formula	symmetry	functional	remark	highest zone-center phonon frequency [cm-1]
SrAgBiF6	P42nm, tetragonal	r²SCAN	has imaginary modes; without LO-TO splitting	464
CuSeF	P2/m, monoclinic	r²SCAN	has imaginary modes; without LO-TO splitting	345
AgCrP2Se6	C2, monoclinic	r2SCAN+rVV10	without LO-TO splitting	495
yavapaiite-type BaGe(PO4)2	-	r²SCAN	without LO-TO splitting	1193
Ta2Ir2GaSb	I-42d, tetragonal	r²SCAN	without LO-TO splitting	225
Sr2MnAs2	Ibam, orthorhombic	r2SCAN+rVV10	without LO-TO splitting	231
LaAlIrO6	P-31c, trigonal	r²SCAN	without LO-TO splitting	748
AgInF4	C2/c, monoclinic	r²SCAN	has imaginary modes; without LO-TO splitting	506